First-principles data

According to HSE06 hybrid DFT, SnCl₂F [I4/mmm, No. 139] has a calculated band gap of 2.27 eV.
At the BLYP level, platinum(IV) fluoride [I4₁md, No. 109] (+1.5% [110] uniaxial strain) shows a calculated band gap of 1.04 eV.